HSE06 ΔSCF on r2SCAN+rVV10 geometries gives an F atom (bonded to Ge of the surface) of reacted XeF2 (split into Xe (with no bond to the surface) and 2 × F (on Ge)) on Ge(100)-(2×1), with one OH and one H on each dimer, and every OH on the same side of the row (coverage 0.78 per nm²) (remark: not checked against measurements; other products may be lower) a F 1s core-level shift (CLS) from the line of F bound to Xe in gas-phase XeF2 of -1.95 eV.
HSE06 ΔSCF on r2SCAN+rVV10 geometries gives an F atom (bonded to Si; one of 2 alike) of intact adsorbed SiF4 on aminated (001) surface of monoclinic HfO2 with 3.8 bridging NH2 and 3.8 bridging OH groups per nm² (at a coverage of 0.95/nm²) (remark: not checked against measurements; the surface is metastable, as it has a lower form) a F 1s core-level shift (CLS) from the line of F bound to Si in gas-phase SiF4 of -4.65 eV.
HSE06 ΔSCF on r2SCAN+rVV10 geometries predicts that an F atom (bonded to C of the surface) of reacted ClF3 (split into ClF (with no bond to the surface), CH3F (with CH3 from the slab, with no bond to the surface) and F (on Si)) on α-cristobalite SiO2(101) with 4.9 Si-CH3 per nm² (coverage 0.61 per nm²) (remark: not checked against measurements; other products may be lower) has a core-level F 1s binding-energy shift relative to F bonded to Cl in gaseous ClF3, a mean over 3 such atoms of -1.71 eV.
HSE06 ΔSCF on r2SCAN+rVV10 geometries gives an F atom (bonded to Mo, and to Ga of the surface; F-Mo 2.10 Å, F-surface Ga 1.95 Å) of intact adsorbed MoF6 on bare GaN(10-10) surface (at a coverage of 1.01/nm²) (remark: not checked against measurements) a F 1s core-level shift (CLS) from the line of F bound to Mo in gas-phase MoF6 of -2.97 eV.
PBEsol ΔSCF on r2SCAN+rVV10 geometries gives an F atom (bonded to Al of the surface) of reacted BF3 (split into BF2 (on Al and N) and F (on Al)) on bare AlN(10-10) surface (at a coverage of 1.08/nm²) (remark: not checked against measurements; other products may be lower) a F 1s core-level shift (CLS) from the line of F bound to B in gas-phase BF3 of -5.52 eV.